Simulation summary

In2O3 in the amorphous state, O atom (bonded to 3 In; to 4 In without the defect; 1.62 Å from the defect) at interstitial H (charge -1; as a hydroxyl; nearest metals In at 2.6 Å, In at 2.7 Å, In at 2.7 Å, In at 2.8 Å and In at 2.9 Å); r2SCAN meta-GGA (remark: such values missed their lab check; a learned potential made the glass; it may ionize in a larger cell; metals trap two of the electrons, and in HSE06 such forms are almost never as stable as charge +1; includes a lasting rearrangement of the glass); ¹⁷O C_Q 3.77 MHz; electric field gradient asymmetry parameter 0.86
the reaction Ti(CH3)Cp2* → Ti(CH3)(Cp)* + (Cp)* on Si/Ti-terminated C54-TiSi2(131) (axes a < b < c); harmonic transition-state theory on optB88-vdW//rev-vdW-DF2 (remark: the same calculation in rev-vdW-DF2 missed its lab check on barriers; an adsorbate's ring lies on the surface, and has nearly left its metal); log10(k_f/s⁻¹) at 200 °C 11.3; log10(k_f/s⁻¹) at 300 °C 11.6; log10(k_f/s⁻¹) at 400 °C 11.8
uncovered, distorted (100) face of TaN in its cubic phase, Ga atom (bonded to 3 C, and to N of the surface) of intact adsorbed GaMe3, adsorption density 0.65 nm⁻²; RPBE ΔSCF on r²SCAN+rVV10 geometries (remark: not checked against measurements; the thin slab distorts; the surface is metastable, as it has a lower form; the slab is probably too thin, so it may be 0.4 eV off); work-function-corrected Ga 2p3/2 core-level shift relative to Ga bonded to 3 C in gaseous GaMe3 (adsorbate-free surface Φ added) -2.26 eV
hexagonal InN (P63mc) with Te substituting for 6.25% of the N atoms (2.0×10²¹ cm⁻³), periodically repeated neutral dopants, lattice constants fixed at the undoped r2SCAN values, no SOC; LAK on r²SCAN geometries (remark: not checked against measurements); doping-induced valence band edge shift (aligned at the host cores) 0.179 eV; VBM spectral weight 60 %; VBM weight on Te 24 %; CBM energy of the doped crystal relative to the pristine CBM, after alignment at the host cores -0.067 eV; spectral weight retained by the conduction band edge 88 %; Te character of the CBM 1.4 %
decomposition of *HCOOH to *HCO and *OH on CH2CHCH2-modified Mo(110) (CH2CHCH2 coverage 2.7 nm⁻²), A = 1.12 nm²; r²SCAN+rVV10//rev-vdW-DF2 (remark: the same calculation in rev-vdW-DF2 missed its lab check on clean surfaces' barriers); activation barrier relative to the adsorbed reactant 0.31 eV
InGaZnO4 (amorphous, low density, 5.53 g/cm³), O atom (neighbours Ga at 2.00 Å (which has 5 O), In at 2.11 Å (4 O), Zn at 2.14 Å (4 O), In at 2.26 Å (5 O); 2.76 Å from the defect) at an O vacancy (charge +2; the missing O was bonded to 2 In, 1 Ga and 1 Zn; nearest metals Ga at 2.0 Å, Zn at 2.0 Å, In at 2.2 Å, In at 2.7 Å and In at 2.8 Å), 1 eV broadening, energies calibrated against the measured ZnO peak; LAK with a full core hole on r²SCAN geometries (remark: such values missed their lab check; a learned potential made the glass); O K-edge absorption threshold (taken at a cross-section of 0.25 Mb) 531.33 eV; centre of gravity of the oxygen K-edge X-ray absorption spectrum over 528–548 eV 538.22 eV; O K-edge XANES peak energy (peak 1 of 4) 532.3 eV; O K-edge XAS peak position (peak 2 of 4) 534.4 eV; energy position of peak 3 of 4 in the O K-edge absorption spectrum 538.2 eV; position of the 4th of 4 absorption peaks at the O K edge 542.5 eV
amorphous InGaZnO_x (In/Ga/Zn molar ratio 10/1/1), O atom (bonded to 3 In and 1 Zn at 2.08 to 2.22 Å), quenched sample no. 5, free of defects; r²SCAN with semicore states (remark: such values missed their lab check; a learned potential made the glass); ¹⁷O C_Q -4.29 MHz
4H-SiC, B_C-Mg_Si pair, on the quasi-cubic site of C and the quasi-cubic site of Si, net spin 1 μB at charge -2 and 0 μB at charge -3; HSE06 hybrid DFT (remark: the pair isn't bound at some charges; such energies were too low in their lab check); vertical photoionisation energy for electron release from charge state -3 0.46 eV; photon energy of vertical emission on hole capture at charge -3, if radiative 2.68 eV
monoclinic Ga2O3, Li_Ga-v_O pair, mean bond lengths 1.84 Å to the 4 O neighbours of the Ga site and 1.91 Å to the 3 Ga neighbours of the O site, net magnetization 2 μB at charge +2 and 1 μB at charge +1; HSE06 hybrid DFT (remark: the carrier changes its orbital on the way; the host also self-traps holes; from an extrapolated curve; such barriers missed their lab check, and real ones can be far lower); classical barrier to hole trapping by the defect in charge state +1, from configuration-coordinate curves 0.07 eV; hole capture barrier from Marcus theory (initial charge state +1) 0.07 eV
H3PO4-facilitated splitting of the Si–N linkage of Si(NHSiH3)(NH2)2-NH2 (a molecular model of silicon nitride) by water in aqueous media, 3 extra explicit H2O, [etchant] = 1 M, associative pathway; PBE0-D3(BJ)/SMD//B3LYP-D4 (remark: this method missed its lab check); Gibbs free energy of TS2 (2 H transfers) relative to the separated reactants at 25 °C -25.0 kJ/mol; ΔG(INT3, adduct) vs. separated reactants at 25 °C -66.9 kJ/mol
Hf_i in amorphous Pd80Si20, seeded in the largest open-volume sites and relaxed, site-averaged; r2SCAN meta-GGA (remark: not checked against measurements; a learned potential made the glass); dissolution energy relative to bulk Hf -1.56 eV
Si(100)(2×1) with two Cl atoms per dimer (one on each Si), etch step (*Si)2(*SiCl)SiCl + FNO(g) → (*Si)(*SiCl)SiClF + *Si(NO) (FNO breaking the Si-Si back bond), in-plane cell area of 1.18 nm²; r²SCAN+rVV10 (remark: its k-points omit Γ, so the gap may be too wide); calculated band gap of the thin slab before the reaction step, including surface states 1.51 eV
reaction Rh(EtCp)(chd)* → Rh(cyclo[CH2CHCHCHCHCH])(EtCp)* + H* on Rh(111) precovered with 1.3 (EtCp) per nm², 1.57 nm² cell, chd: 1,3-cyclohexadiene; rev-vdW-DF2; C-H bond length in the transition state (breaking bond) 1.49 angstrom; rigid-slab imaginary frequency at the first-order saddle point, given as a positive number 869 1/cm; net QTAIM charge on the adsorbate in the transition state 0.00 e; change in forward activation energy on including zero-point energy -0.15 eV
β-Si3N4(0001) slab capped with 6.0 NH2/nm² and 6.0 NH/nm², etch step (*N)2(*NH)SiF + HF(g) → (*N)2SiF2···*NH2 (HF adding across the Si-N back bond (to *NH); biaxially strained by -2%), in-plane cell area of 1.44 nm²; HSE06-D3(BJ)//r²SCAN+rVV10 with a CCSD(T) cluster correction (remark: not checked against measurements); E_ads of the reactant (negative if bound) -0.71 eV
clean (110) surface of GaSb, neutral Si atom on Ga's site, surface supercell of 1.58 nm²; r²SCAN+rVV10; mean Si–host bond length with Si in the top atomic layer 2.59 angstrom; mean Si–host bond length d_avg at a site in the second atomic layer 2.61 angstrom; mean distance from Si in the third atomic layer to its bonded host neighbours 2.62 angstrom; d̄_Si-host, fourth atomic layer 2.62 angstrom; average bond length between a Si atom in the sixth atomic layer and its host neighbors 2.63 angstrom
ZrSiO4 [No. 141], point defect Mg_i; r²SCAN with HSE06 band edges (remark: the carriers may be the host's own; a lower state may be missing; a charge may not be stable; the host's gap may be too narrow; the carriers probably lie mostly on the host's atoms); (2+/+) CTL above the VBM 5.29 eV; (2+/+) CTL below the CBM 1.16 eV; (+/0) CTL above the VBM 5.33 eV; (+/0) CTL below the CBM 1.12 eV